Computed values

[r2SCAN+U] Ba4Ni4CrO3(PO4)(P2O7)3 (P1): D_calc = 4.31 g/cm3, ΔE vs. competing phases = 29 meV/atom
[r2SCAN] C14 HfAl2 (P6_3/mmc): D_calc = 7.56 g/cm3, ΔE vs. competing phases = -52 meV/atom, E_coh = 5.06 eV per atom, total DOS at the Fermi energy = 0.28 per eV per atom; vs observed: density = 7.532 g/cm³ (X-ray)
[r2SCAN+D4] Bi20Se3 (P-3m1): D_calc = 9.11 g/cm3, ΔE vs. competing phases = 16 meV/atom, total DOS at the Fermi energy = 0.13 per eV per atom
[r2SCAN] MgAl2O4 (Pnma): D_calc = 3.44 g/cm3, ΔE vs. competing phases = 89 meV/atom, E_coh = 6.06 eV per atom; vs observed: MgAl2O4 (Fd-3m): density = 3.6 g/cm³, cohesive energy = 6.101 eV per atom
[PBEsol] θ-CuAl2 (I4/mcm): D_calc = 4.50 g/cm3, ΔE vs. competing phases = 9 meV/atom, total DOS at the Fermi energy = 0.35 per eV per atom; vs observed: density = 4.357 g/cm³ (C16)
[r2SCAN] Cu5Hg2BeGe2Te10 (I-42m): D_calc = 6.45 g/cm3, ΔE vs. competing phases = 30 meV/atom, E_coh = 2.88 eV per atom, total DOS at the Fermi energy = 0.21 per eV per atom
[r2SCAN+U+rVV10] CuSiO3 (P-1): D_calc = 4.22 g/cm3, ΔE vs. competing phases = 39 meV/atom
[r2SCAN] Cu2CoGe (Pmmn): D_calc = 8.96 g/cm3, ΔE vs. competing phases = 141 meV/atom, E_coh = 4.01 eV per atom, total DOS at the Fermi energy = 0.35 per eV per atom
[r2SCAN] La2ScAlO6 (P2_1/c): D_calc = 6.12 g/cm3, ΔE vs. competing phases = 17 meV/atom, E_coh = 6.96 eV per atom
[r2SCAN] Ni2IrPt2 (P2/m): D_calc = 17.32 g/cm3, ΔE vs. competing phases = 40 meV/atom, E_coh = 5.62 eV per atom, total DOS at the Fermi energy = 0.99 per eV per atom
[r2SCAN+D4] TeSe2 (P-3m1): D_calc = 5.71 g/cm3, ΔE vs. competing phases = 18 meV/atom
[r2SCAN+rVV10] ordered Sr0.5Ca0.5I2 (P2/c): D_calc = 4.07 g/cm3, ΔE vs. competing phases = 33 meV/atom, E_coh = 3.53 eV per atom
[OFR2] Pt8AlGe7 (Pm): D_calc = 13.52 g/cm3, total DOS at the Fermi energy = 0.25 per eV per atom
[r2SCAN] rhombohedral Al4C3: D_calc = 2.99 g/cm3, ΔE vs. competing phases = -224 meV/atom, E_coh = 5.54 eV per atom; vs observed: density = 2.99 g/cm³ (hexagonal)
[r2SCAN] MoIr2 (Cmcm): D_calc = 18.33 g/cm3, ΔE vs. competing phases = 18 meV/atom, E_coh = 6.98 eV per atom, total DOS at the Fermi energy = 0.65 per eV per atom
[r2SCAN] NaCrSnO4 (Pmc2_1): D_calc = 5.57 g/cm3, ΔE vs. competing phases = 16 meV/atom, E_coh = 4.83 eV per atom